{"compound": "CF3C(O)CO(ads) on Ir(100)", "method": "RPBE//rev-vdW-DF2", "remark": "the same calculation in rev-vdW-DF2 missed its lab check", "E_form using H2O, CH4, HF and H2 gases as references [eV]": 7.24}
{"compound": "intermediate of the gas-phase silylation Ir(hfac)(CO)2 + Si2H6 → Ir(SiH3)(CO)2 + SiH3OC(CF3)(CHC(CF3)(O))", "system": "singlet, whose only reacting bonds are the old Ir-O and the new Ir-Si; hfac: hexafluoroacetylacetonate", "method": "r2SCAN-D4//ωB97X-D3(BJ)", "remark": "not checked against measurements", "H − H(separated reactants) at 298 K [kJ mol⁻¹]": -66.6}
{"compound": "hydroxylated hexagonal La2O3(0001) (10.0 OH/nm²)", "system": "N atom (in C8H20N2OTa; bonded to 2 C and Ta) of the adsorbed product of the step O-Ta(NtBu)(NEt2)2* + H2O → O-Ta(NtBu)(NEt2)(OH)* + HNEt2 (earlier: Ta(NtBu)(NEt2)3 binds at O-H and loses NEt2 as HNEt2), coverage 0.83 per nm²", "method": "r2SCAN on r2SCAN+rVV10 geometries", "remark": "one of several forms of this termination; the surface is metastable, as it has a lower form; the product may have lower forms; a little less sure, as it converged slowly", "final-state Bader charge of N, including the core-hole charge [e]": -1.19, "gain in QTAIM electron population of the adsorbate due to the core hole (exaggerates the charge transfer)": 0.18}
{"compound": "zinc-blende aluminium phosphide", "system": "Mn interstitial", "method": "r2SCAN with HSE06 band edges", "remark": "a lower state may be missing; less sure for a partly filled d or f shell", "(2+/1+) defect level above the top of the valence band [eV]": 1.40, "(2+/1+) defect level below the bottom of the conduction band [eV]": 0.88, "(1+/0) defect level above the top of the valence band [eV]": 1.94, "(1+/0) defect level below the bottom of the conduction band [eV]": 0.35}
{"compound": "ordered Mg0.125Zn0.875Se", "space_group": "F-43m, no. 216", "system": "Mg-site Re, an ordered alloy", "method": "HSE", "remark": "a charge may not be stable", "upper limit of the stable charge-state range [e]": 3}
{"compound": "amorphous oxide with a metal composition of In:Ga:Zn = 1:4:1", "system": "In atom (with a share of the trapped electrons; neighbours O at 2.16, 2.17, 2.24 and 2.31 Å; nearest metal Ga at 2.94 Å; 1.8 Å from the defect) at an O vacancy holding one H (charge -1; as H on metal; the missing O was bonded to 1 In and 2 Ga; nearest metals In at 1.8 Å, Ga at 1.8 Å, Ga at 2.4 Å, Ga at 3.2 Å and Ga at 3.3 Å)", "method": "r²SCAN", "remark": "a learned potential made the glass; metals trap two of the electrons, and in HSE06 such forms are almost never as stable as charge +1", "increase in s-electron count within the atomic sphere relative to the same atom without the defect": 0.12}
{"compound": "amorphous In-Ga-Zn oxide (In:Ga:Zn = 3:2:1)", "system": "O atom (neighbours Zn at 1.86 Å (which has 4 O), In at 2.07 Å (5 O), In at 2.09 Å (5 O); 1.98 Å from the defect) at an O vacancy (charge +2; the missing O was bonded to 2 In, 1 Ga and 1 Zn; nearest metals In at 2.5 Å, Zn at 2.5 Å, In at 2.6 Å, Ga at 3.1 Å and Ga at 3.1 Å)", "method": "r2SCAN ΔSCF", "remark": "not checked against measurements; a learned potential made the glass; without the cell's charged background, about 0.2 eV higher per unit of positive charge", "O 1s XPS binding energy shift vs. the mean over O atoms in the defect-free film [eV]": -0.27}
{"compound": "first transition state in the aqueous cleavage of the Si-O bond of Si(CH3)2-O in the ring Si(CH3)2O(SiH2O)3 (a cluster model of a low-k organosilicate) by acid hydrolysis with H3O⁺", "system": "3 further explicit waters, etchant at 1 mol/L, associative path; at this point: Si-O forms and 2 H transfers", "method": "B3LYP-D4/C-PCM", "Si–O distance to the leaving group [Å]": 1.882, "imaginary frequency magnitude [cm-1]": 251, "silicon–oxygen separation along the forming bond [Å]": 2.162, "∠(forming bond, bond to LG) [°]": 172}
{"compound": "one extra Co atom in phosphosilicate glass whose P:Si atomic ratio is 1:8", "system": "charge +1, mean over cells' lowest sites", "method": "r²SCAN", "remark": "the glass is a bond-switching model", "atoms-in-molecules (AIM) charge on Co [e]": 0.82, "net spin moment [μB]": 2}
{"compound": "4H-SiC", "space_group": "P63mc", "system": "C on Si's site next to Ge on Si's site, 4H polytype, charge 0, on the Si site with 4 C at 1.89 to 1.90 Å and the Si site with 4 C at 1.88 to 1.89 Å", "method": "r²SCAN", "remark": "such values missed their lab check", "initial-state C 1s BE shift vs. pristine bulk (one atom, 1.0 Å from defect center) [eV]": 0.97, "initial-state C 1s BE shift vs. pristine bulk (one atom, 1.5 Å from defect center) [eV]": 3.59, "initial-state C 1s BE shift vs. pristine bulk (one atom, 2.2 Å from defect center) [eV]": 0.00, "initial-state chemical shift of the C 1s binding energy with respect to the defect-free host, averaged over 2 atoms located 2.3 Å from the center of the defect [eV]": 0.81, "initial-state chemical shift of the Si 2p binding energy with respect to the defect-free host, averaged over 2 atoms located 2.6 Å from the center of the defect [eV]": -0.03, "carbon 1s initial-state chemical shift in binding energy, referenced to the perfect lattice and averaged over the 2 atoms in the lower-valued of 2 distinct sets lying 3.1 Å from the centre of the defect [eV]": 0.12}
{"compound": "gallium dangling bond back-bonded to three N atoms with an F atom added, near the interface of Si3N4 on the polar faces of Al0.25Ga0.75N", "system": "0.6 Å into the Al0.25Ga0.75N from interface 1, the metal face, (0001), of Al0.25Ga0.75N against Si3N4", "method": "HSE", "remark": "one site in one model; shallow levels aren't counted; a lower structure may be missing; the passivant also bonds to other atoms; the carrier is trapped on other atoms nearby", "q(EF = E_VBM), Al0.25Ga0.75N [e]": 2, "favored charge state under n-type-limit conditions, EF = EC of Al0.25Ga0.75N [e]": 0.00}
{"compound": "polar orthorhombic (Pca21) Hf0.5Zr0.5O2 with Ba on 3.12% of the cation sites and compensating vacancies on 1.56% of the O sites", "system": "(111) film at +2% biaxial strain, one quasi-random Zr16Hf15BaO63 cell, uniform polarization reversal with oxygen crossing the cation planes, through Pbcm", "method": "HSE06 on r2SCAN+rVV10 geometries", "remark": "not checked against measurements", "polarization reversal barrier [meV per formula unit]": 181.3}
{"compound": "outward diffusion of H at the ferromagnetic Ni(111) surface", "system": "the most weakly bound atom of an adsorbed layer of 10.5 H atoms/nm² (5 per cell), with the others left on the surface, from its most stable site up to 2.15 Å deep to that on the surface", "method": "r2SCAN+rVV10 on rescaled rev-vdW-DF2 geometries", "remark": "not checked against measurements", "overall energy barrier without zero-point correction [eV]": 0.22}
{"compound": "elementary step Ru(CH3CH(CH2)CH3)F4* + H* → RuF4* + CH3CH(CH3)CH3* over RuAl(110) with mixed Al/Ru termination", "method": "optB88-vdW//rev-vdW-DF2", "remark": "this method puts whole depositions too far uphill", "surface reaction energy ΔE, each adsorbate in its own cell [eV]": -0.46}
{"compound": "sublimation 1/2 Fe2(ptac)4(OEt)2(s) → FeC18F6H25O5(g)", "system": "molecular crystal, space group P-1, 1 formula unit per primitive cell", "method": "r2SCAN+rVV10//rev-vdW-DF2", "remark": "the same calculation in rev-vdW-DF2 missed its lab check on differences between like compounds", "electronic sublimation energy (no vibrational corrections) [kJ mol⁻¹]": 184.7, "molar enthalpy of sublimation at T = 298 K, taken as the electronic sublimation energy minus 2RT [kJ mol⁻¹]": 179.7}
{"compound": "Mg,Ta-codoped polar orthorhombic ZrO2 (Pca2₁) with 6.25% Mg and 12.5% Ta on the cation sites", "system": "stress-free, one quasi-random Zr26Ta4Mg2O64 cell, uniform polarization reversal through the tetragonal structure", "method": "r2SCAN+rVV10", "remark": "not checked against measurements", "polarization reversal barrier [meV per formula unit]": 38.1, "energy offset of the reversed-polarization state from the starting state, without dopant migration [meV per formula unit]": -6.8, "ferroelectric polarization Ps along c, half of the total reversal 2P_s [μC/cm2]": 51.9}
{"compound": "unpassivated Si(111)-2×2 surface with silicon adatoms", "system": "reaction Si4H10(g) → Si2H5* + Si2H5* (dissociative adsorption; Si2H5 goes to the Si rest atom and Si2H5 to the Si adatom) at an adatom and the nearest rest atom (bare Si and bare Si), 1.54 nm² cell", "method": "transition-state theory on HSE06-D3(BJ)//r2SCAN+rVV10", "remark": "r2SCAN+rVV10 missed its lab check on barriers", "lg(k/s⁻¹), adsorbed state → TS, at 400 °C": 10.0, "lg(k/s⁻¹), adsorbed state → TS, at 600 °C": 10.6, "lg(k/s⁻¹), adsorbed state → TS, at 800 °C": 10.9, "lg(k/s⁻¹), adsorbed state → TS, at 1000 °C": 11.1}
{"compound": "(0001) face of beta-Si3N4 carrying 6.0 NH2 and 6.0 NH groups per square nanometer", "system": "etch step (*N)SnF3 + HF(g) + H2O(g) → *NH + H2O(g) + SnF4(g) (HF breaking the last Sn-N back bond, with H2O as the proton's relay; once the site has reacted with 2 HF; Sn in place of the reacting Si atom; the site also has a dative bond to *NH; the site also has a dative bond to *NH2), 1.50 nm² cell", "method": "RPBE//r2SCAN+rVV10", "remark": "not checked against measurements; a proton is already shared or passed in the adsorbed state", "co-adsorption energy of the two reactant molecules (negative if bound) [eV]": -0.69}
{"compound": "NiCl2(10-14) with a single NiCl2 unit added", "system": "reaction Ni* + Cl* + C2H6(g) → Ni(C2H5)* + HCl(g) at the added Ni atom (originally bonded to 4 Cl), 1.44 nm² cell", "method": "RPBE//r2SCAN+rVV10", "remark": "not checked against measurements; its electronic state is in doubt", "reaction energy of ligand uptake [eV]": 0.83}
{"compound": "α-quartz SiO2", "space_group": "P3221", "system": "Ga on Si's site next to interstitial Cu, charge -1, spin 1/2, about C1 symmetry, nucleus: O with 2 Si at 1.61 to 1.69 Å, 2.77 Å from the atom with the most spin", "method": "HSE", "remark": "this charge is never the stable one", "smallest-magnitude principal value of the ¹⁷O hyperfine tensor [MHz]": -76.0, "intermediate-magnitude principal value of the ¹⁷O hyperfine tensor [MHz]": -77.0, "largest-magnitude principal value of the ¹⁷O hyperfine tensor [MHz]": -131, "core spin-polarisation contribution to A_iso(¹⁷O) [MHz]": 13.7}
{"compound": "amorphous Si2N2O", "system": "reaction Si-O + H2S → Si-SH + H-O of one molecule with one Si-O bond, at one 1.63 Å bond picked for a low transition state and for a low product, with the attacked Si bonded to 3 O and 1 N, and the leaving O to 2 Si at an angle of 120° to the bond", "method": "rev-vdW-DF2 on r2SCAN+rVV10 geometries", "remark": "not checked against measurements; a learned potential made the glass", "encounter complex energy relative to the infinitely separated molecule and glass [eV]": 0.05}
{"compound": "near-interface oxygen interstitial in SiO2/4H-SiC(11-20)", "system": "0.0 Å into the amorphous SiO2 from interface 1, bonded to 3 Si at charge +2, bonded to 2 Si at charge -2", "method": "TASK", "remark": "one site in one model; shallow levels aren't counted; includes a wider rearrangement of the stack; the defect moves or rebonds away from this site; its depth differs with its charge", "thermodynamically stable charge state with EF at the 4H-SiC valence band maximum [e]": 2, "stable defect charge in the n-type limit (EF = E_CBM) of 4H-SiC [e]": -2}
{"compound": "bare (111)-oriented rhodium surface", "system": "ordered monolayer of the phosphonic acid C7H9O3P (R-PO(OH)2 → RPO3H* + ½ H2, R = benzyl), 4.02 molecules per nm², 2 per cell", "method": "rev-vdW-DF2", "remark": "not checked against measurements", "energy of reaction per attached molecule starting from the unfunctionalised substrate and the gas (negative if downhill) [eV]": -1.81, "monolayer formation energy per unit area from the uncoated surface and the gas (negative if favourable) [eV/nm²]": -7.3, "Φ_bare [eV]": 5.45}
{"compound": "formation of HCOO* and H* from HCOOH* on the Ru(10-15) slab with Cp preadsorbed at a surface density of 1.8 nm⁻²", "system": "1.69 nm² cell", "method": "optB88-vdW//rev-vdW-DF2", "remark": "the same calculation in rev-vdW-DF2 missed its lab check on clean surfaces' barriers; any barrier to entering the layer is left out", "apparent activation energy relative to the gas-phase reactant [eV]": -0.89}
{"compound": "rutile stannic oxide", "system": "Sn-site Cd, net spin 1 μB at charge -1 and 0 μB at charge -2", "method": "r²SCAN", "remark": "such energies were too low in their lab check", "vertical luminescence energy for conduction-band electron capture, initial defect charge -1 [eV]": 0.36, "vertical photoionisation energy for electron release from charge state -2 [eV]": 1.45, "vertical emission energy for radiative capture of a hole by the defect in charge state -2 [eV]": 0.33, "vertical optical ionization energy, hole to the valence band, initial charge state -1 [eV]": 1.41}
{"compound": "nitrogen vacancy (V_N) in the vicinity of the Si3N4/GaN(1-100) interface", "system": "1.3 Å into the amorphous Si3N4 from interface 2, at a site bonded to 3 Si", "method": "TASK", "remark": "one site in one model; the defect moves or rebonds away from this site; not converged with the cell's size; the same calculation in HSE06 missed its lab check", "(+3/+1) charge transition level above the VBM of GaN [eV]": 1.56}
{"compound": "single Co adatom on a coherently strained Ru bilayer on a substrate of Cu(111)", "method": "r2SCAN+rVV10", "remark": "this method missed its lab check on metal adatoms; the adatom is partly embedded, or the surface buckles under it; probably depends on the cell's size; the slab's magnetism may be an artefact; the added element's arrangement is assumed", "adsorption energy relative to the free atom (negative = bound) [eV]": -6.457}
{"compound": "CH2CHC* on Si/Ti-terminated Ti5Si3(0001)", "method": "RPBE//rev-vdW-DF2", "remark": "the same calculation in rev-vdW-DF2 missed its lab check; the program warned about an electronic state", "E_form using CH4 gas and H2 gas as references [eV]": 3.23}
{"compound": "surface reaction Si2H6_ad → SiH3SiH2_ad + H_ad on Si-terminated CoSi2(111) in the presence of 9.9 coadsorbed Cl per nm²", "system": "1.12 nm² cell", "method": "harmonic transition-state theory on optB88-vdW//rev-vdW-DF2", "remark": "the same calculation in rev-vdW-DF2 missed its lab check on clean surfaces' barriers; the surface itself rearranges; the layer has a lower arrangement that the search missed; the layer rearranges into a higher form than its reference, and a lower one may exist; may include a further rebuilding of the surface; a lower path may have been missed", "200 °C forward rate constant, log10(k/s⁻¹)": -8.3, "300 °C forward rate constant, log10(k/s⁻¹)": -4.9, "400 °C forward rate constant, log10(k/s⁻¹)": -2.6}
{"compound": "sapphire (aluminium oxide)", "system": "defect pair of a H interstitial and Al-site Zn, in its lowest form at each charge", "method": "HSE", "remark": "the supercell may bias an open shell's anisotropy; not checked against measurements", "slope of defect formation energy vs. (001) biaxial tensile strain, charge state +2, Fermi level at VBM [meV/%]": -144, "minimum ∂E_form/∂ε over orientations, uniaxial tension along [100] with lateral relaxation, charge state +2, Fermi level at Ev [meV/%]": -67, "upper limit over orientations of the formation energy vs. tensile strain slope, uniaxial stress along [100], charge +2, Fermi energy at the valence band edge [meV/%]": -42}
{"compound": "the reaction Al(CH3CH(CH2)CH3)Cl2* → Al(CH3CH(CH2)CH3)Cl* + Cl* on Al-terminated NiAl(100)", "method": "optB88-vdW//rev-vdW-DF2", "remark": "this method puts whole depositions too far uphill", "surface reaction energy ΔE, each adsorbate in its own cell [eV]": 0.07}
{"compound": "a-In-Ga-O (cation ratio In:Ga = 1:1)", "system": "O atom (bonded to 3 Ga; 2.91 Å from the defect) at interstitial H (charge -1; as a hydroxyl; nearest metals Ga at 2.3 Å, Ga at 2.6 Å, In at 2.6 Å, Ga at 2.7 Å and In at 2.7 Å)", "method": "HSE06 on r2SCAN geometries", "remark": "such values missed their lab check; a learned potential made the glass; metals trap two of the electrons, and in HSE06 such forms are almost never as stable as charge +1; includes a lasting rearrangement of the glass", "¹⁷O quadrupolar coupling constant C_Q [MHz]": 5.75}